DFT results

Fm-3m Xe(111) on Fm-3m BaF2(111) by r2SCAN+rVV10 => separation work 0.188 J m-2, minimum interfacial distance 3.74 angstrom, dipole potential step across the interface -0.140 eV
copper(I) chloride (110) on top of hafnium oxide (010) (Pbca) by r2SCAN+rVV10 => separation work 1.04 J m-2, minimum interfacial distance 1.84 angstrom, dipole potential step across the interface 0.499 eV
Zn0.9375Mg0.0625Se/AlAs on GaAs0.4375P0.5625(110) by HSE06 + SOC (remark: this method failed a lab check: barrier for electrons) => CBM of AlAs relative to Zn0.9375Mg0.0625Se -0.108 eV
calcium fluoride (110)/RbSmO2(10-14) interface by r2SCAN+rVV10 with HSE06 band edges (remark: 4f levels left out) => VBM of CaF2 relative to RbSmO2 -3.31 eV, CBM of CaF2 relative to RbSmO2 1.30 eV
tetragonal YHf6Ru4Al in P4/mmm, No. 123, partner: MgO(001) by r²SCAN => r²SCAN work of adhesion W_ad with MgO(001) 0.45 J m-2
rubidium fluoride (100)/strontium orthotitanate (001) interface by r2SCAN+rVV10 with HSE06 band edges => VBM of RbF relative to Sr2TiO4 -3.63 eV, CBM of RbF relative to Sr2TiO4 0.580 eV
rhenium contact on silicon(110) by r2SCAN with HSE06 band edges => φ_Bn 0.477 eV, φ_Bp 0.642 eV [experimental value: Re on Si: Schottky barrier for electrons = 0.77 eV ((100) face, n-type Si, polycrystalline metal, I-V)]
I41/amd HfSiO4(101) on Fd-3m C(100) by r2SCAN+rVV10 => minimum interfacial distance 1.43 angstrom, dipole potential step across the interface -2.34 eV
osmium contact on silicon(100) by r²SCAN => areal energy density of the interface 0.867 J m-2
Fm-3m NaF(100) on Fm-3m MnS(100) by r2SCAN+rVV10 => separation work 0.292 J m-2, minimum interfacial distance 2.73 angstrom, dipole potential step across the interface -1.08 eV
Fm-3m VN(100) on Pm-3m BaZrO3(100), fit 4 by r2SCAN+rVV10 (remark: this method failed a lab check: work of separation) => separation work 0.832 J m-2
titanium(0001) on top of antimony trisulfide (101) by r2SCAN+rVV10 with HSE06 band edges (remark: this method failed a lab check: a barrier's change between two metals on one substrate) => φ_Bn 0.829 eV, φ_Bp 0.956 eV